Calculated properties

With r2SCAN (VASP), we obtain for S_Si at the (0001) double Shockley stacking fault (2SSF) of type (6,2) in hexagonal silicon carbide (SiC) in P6$_3$mc, No. 186 (4H polytype, Zhdanov symbol read towards the Si-terminated face, charge state q = 0) a Bader charge of S at the site nearest the fault plane of 0.1 e, a minimum S–C separation for the site nearest the fault plane of 1.800 angstrom, an off-center displacement of S at the site closest to the fault plane of 0.52 angstrom, a QTAIM charge of S at a site remote from the fault of 0.3 e, a shortest nearest-neighbour distance d(S–C) at a site remote from the fault of 1.804 angstrom and an off-center displacement of S far from the fault of 0.25 angstrom.
Calculations on a pair made of S on the O site and N on the O site ($\mathrm{S_{O}}$–$\mathrm{N_{O}}$) in low quartz (silica) (charge +1, atom: S with 1 N at 1.74 Å and 2 Si at 2.19 to 2.29 Å, part of the defect) with r2SCAN yield a ground-state partial charge on sulfur from Bader analysis of -0.42 e.
Calculations on an S atom (bonded to 2 O, and to 2 Rh of the surface) of intact adsorbed SO2 on clean Rh(111) surface (adsorption density 1.01 nm⁻²) with r2SCAN on r2SCAN+rVV10 geometries yield a Bader effective charge of sulfur in the ground state of 1.92 e, a q$_{Bader}$(S) with the core hole (hole charge included) of 1.35 e and an adsorbate's uptake of Bader electrons in response to core ionisation (overstates the charge transfer) of 1.00.
With r2SCAN, we obtain for Ta on the Mo site ($\mathrm{Ta_{Mo}}$) in 2H-molybdenum disulfide in P6$_3$/mmc, No. 194 (2H polytype, at the measured lattice, charge -1, atom: S with 2 Mo at 2.41 Å and 1 Ta at 2.44 Å, 2.4 Å from the defect) a ground-state partial charge on sulfur from Bader analysis of -0.72 e and a defect-induced change in the Bader charge on sulfur of -0.10 e.
With r2SCAN on r2SCAN+rVV10 geometries, we obtain for an S atom (bonded to O and 2 Cl, and to Co of the surface) of intact adsorbed SOCl2 on CoSi$_2$(111) (bare, Si-Co-Si termination) (adsorption density 0.91 nm⁻²) (remark: at best metastable, as a reacted form is lower) a Bader effective charge of sulfur in the ground state of 1.42 e, a q$_{Bader}$(S) with the core hole (hole charge included) of 0.96 e and an adsorbate's uptake of Bader electrons in response to core ionisation (overstates the charge transfer) of 1.07.
Calculations on an S atom (in CH3O3S; bonded to 3 O and C) of reacted MeSO3H (split into CH3O3S (on Hf) and H (on O)) on OH-terminated m-HfO$_2$($\bar{1}$11) (terminal OH: 2.3 nm⁻², bridging OH: 2.3 nm⁻²) (adsorption density 0.76 nm⁻²) with r2SCAN on r2SCAN+rVV10 geometries (remark: other products may be lower) yield a Bader effective charge of sulfur in the ground state of 3.20 e, a q$_{Bader}$(S) with the core hole (hole charge included) of 2.35 e and an adsorbate's uptake of Bader electrons in response to core ionisation (overstates the charge transfer) of 0.16.
With r2SCAN, we obtain for the S interstitial ($\mathrm{S_{i}}$) in cubic molybdenum (Mo) in Im$\bar{3}$m, No. 229 (most favorable position, S 6-fold coordinated by Mo) a Bader charge on S of -1.20 e and a Bader atomic volume of sulfur of 13.0 Å³.
Calculations on an S atom (bonded to C, and to Ru and Al of the surface) of intact adsorbed COS on pristine RuAl(110) (adsorption density 1.00 nm⁻²) with r2SCAN on r2SCAN+rVV10 geometries (remark: at best metastable, as a reacted form is lower) yield a Bader effective charge of sulfur in the ground state of -0.44 e, a q$_{Bader}$(S) with the core hole (hole charge included) of -0.38 e and an adsorbate's uptake of Bader electrons in response to core ionisation (overstates the charge transfer) of 0.78.
With r2SCAN on r2SCAN+rVV10 geometries, we obtain for an S atom (in F3S; bonded to 3 F, and to 2 Ru of the surface) of reacted SF4 (split into F3S (on Ru) and F (on Ru)) on clean Ru(0001) surface (adsorption density 0.99 nm⁻²) (remark: other products may be lower) a Bader effective charge of sulfur in the ground state of 1.51 e, a q$_{Bader}$(S) with the core hole (hole charge included) of 0.92 e and an adsorbate's uptake of Bader electrons in response to core ionisation (overstates the charge transfer) of 1.11.
With r2SCAN on r2SCAN+rVV10 geometries, we obtain for an S atom (bonded to H and C) of gaseous tert-butanethiol (tBuSH) (isolated molecule) a Bader effective charge of sulfur in the ground state of 0.06 e and a q$_{Bader}$(S) with the core hole (hole charge included) of 0.00 e.
Calculations on an S atom (in F2S; bonded to 2 F, and to 2 Si of the surface) of reacted SF4 (split into F2S (on Si) and 2 × F (on Si)) on Si(100)-(2×1) with the dangling bond of every dimer atom saturated by one H (adsorption density 0.85 nm⁻²) with r2SCAN on r2SCAN+rVV10 geometries (remark: other products may be lower) yield a Bader effective charge of sulfur in the ground state of -0.08 e.
Calculations on sulfur on a nitrogen site at an I1-type (0001) stacking fault in hexagonal indium nitride (InN) in P6$_3$mc, No. 186 (net charge +1 e) with r2SCAN yield a Bader charge of S at the site nearest the fault plane of -1.05 e, a d$_{min}$(S–X) at the site nearest the fault plane, X = any neighboring atom of 2.493 angstrom, a QTAIM charge of S at a site remote from the fault of -1.06 e and a shortest interatomic distance to S at a site far from the fault of 2.491 angstrom.
With r2SCAN, we obtain for the H interstitial ($\mathrm{H_{i}}$) in 2H-tungsten disulfide (2H polytype, experimental lattice constants, charge state -1) an average Bader charge of 2 S atoms 3.6 Å from the defect center of -0.70 e, a net Bader charge of one sulfur atom located 3.7 Å from the centre of the defect of -0.68 e, a net Bader charge of one tungsten atom located 3.8 Å from the centre of the defect of 1.35 e, an average Bader charge of 2 W atoms 4.1 Å from the defect center of 1.35 e, a net Bader charge of one tungsten atom located 4.2 Å from the centre of the defect of 1.25 e and a net Bader charge of one sulfur atom located 4.4 Å from the centre of the defect of -0.71 e.
Calculations on an S atom (bonded to H and C, and to Cu of the surface) of intact adsorbed EtSH on clean Cu(111) surface (adsorption density 1.14 nm⁻²) with r2SCAN on r2SCAN+rVV10 geometries yield a Bader effective charge of sulfur in the ground state of -0.01 e, a q$_{Bader}$(S) with the core hole (hole charge included) of -0.13 e and an adsorbate's uptake of Bader electrons in response to core ionisation (overstates the charge transfer) of 0.61.